Calculated properties

TiPtZn2 (Fm-3m, No. 225)
functional: r²SCAN
formation enthalpy: -0.52 eV atom⁻¹

Sr3GaN3 (P63/m)
functional: r²SCAN
mass per unit volume: 4.63 g cm⁻³
energy relative to competing phases: -30 meV atom⁻¹
energy of cohesion: 4.02 eV atom⁻¹
measured: density 4.616 g/cm³ (hexagonal, 235 K, calculated from X-ray cell)

SrGaGe2 (P-3m1, No. 164), (10-13) slab
functional: r2SCAN+rVV10
work function: 3.91 eV

Na6ScTa3Si6O24 (P1, No. 1)
functional: HSE06
calculated direct gap E_g^dir: 5.60 eV

HgCdTe2 (P-4m2, No. 115), pair: Cd Hg
functional: PET-MAD, in a cluster expansion on structures that the potential relaxed and DFT didn't
remark: not scaled to DFT
antisite defect fraction x_AS(1000 K) from a DFT-scaled MLFF cluster expansion: 50 %
E_ord (MLIP-CE, scaled to DFT): 0.0 meV atom⁻¹

Li5Nb6O18 (P1, No. 1)
functional: r²SCAN
remark: the magnetic order is undecided
magnetic moment: 0.03 Bohr magnetons per atom

Ti2TaGe2 (P4/mbm, No. 127), (211) slab
functional: r²SCAN
work function: 4.23 eV

Be2Sn2As3P (C2, No. 5)
functional: r²SCAN
B_0: 71 GPa

MgZn7O8 (Cm, No. 8)
functional: HSE06
mass per unit volume: 5.31 g cm⁻³
energy relative to competing phases: 9 meV atom⁻¹

Li3Zn(CO3)(PO4) (P21, No. 4)
functional: DD-RSH-CAM with spin-orbit coupling
calculated electronic band gap: 9.41 eV

AgHg12Cd11O24 (C2/m), (11-1) surface
functional: r²SCAN
remark: may be polar
surface energy σ: 0.59 J/m²

CsAgZrTe3 (P21/m)
functional: r2SCAN+rVV10
shear modulus: 13 GPa
Young's modulus (Y): 33 GPa

Cs2SiB4O9 (C2, No. 5)
functional: HSE06
calculated direct gap E_g^dir: 6.44 eV
calculated E_gap with SO coupling: 6.43 eV

ScMn2Pt9 (P4/mmm, No. 123), (111) slab
functional: r²SCAN
surface energy σ: 2.06 J/m²

V3PN (Cmcm, No. 63)
functional: r²SCAN
mass per unit volume: 5.99 g cm⁻³
energy relative to competing phases: 17 meV atom⁻¹
energy of cohesion: 5.49 eV atom⁻¹
N(E_F): 0.63 per eV per atom

Sc4BS3 (Cmmm)
functional: r²SCAN
calculated electronic band gap: 0.00 eV

NiPd15B8 (Cm, No. 8)
functional: r²SCAN
mass per unit volume: 9.63 g cm⁻³
energy relative to competing phases: 22 meV atom⁻¹
energy of cohesion: 5.08 eV atom⁻¹
N(E_F): 0.27 per eV per atom

CrPd8 (I4/mmm, No. 139)
functional: r²SCAN
max. atomic moment: 3.18 μ_B
J_s: 0.00 T
absolute spin polarisation at the Fermi level: 0.00 %
energy gain of the FM state over the most stable alternative spin configuration: -20 meV per magnetic atom

Hf2MoC3 (P-3m1)
functional: LDA
cell volume per atom: 11.2 Å³ per atom

Ti3Si2 (P4/mbm, No. 127), (211) slab
functional: RPBE
remark: on (211), next to Si and Ti
dissociation barrier of adsorbed N2 (RPBE): 0.21 eV
RPBE dissociative adsorption energy of N2 (adjacent fragments): -3.68 eV

Zr5SnSb3 (P63/mcm, No. 193), (11-22) slab
functional: r²SCAN
surface energy σ: 1.08 J/m²

Th3RuTe2 (C2/m, No. 12)
functional: r2SCAN+rVV10
cell volume per atom: 30.3 Å³ per atom

K3NaSn3Se8 (P4/nbm, No. 125), As_Se center
functional: r2SCAN+rVV10, against HSE06's band edges
ionization energy of the deepest defect level, measured from the nearer band edge: 1.13 eV
position of the defect's donor level below E_CBM: 2.04 eV
dopant acceptor ionisation energy from the valence-band edge: 1.13 eV

Al3BN4 (P1), no spin
functional: r²SCAN
cell volume per atom: 9.7 Å³ per atom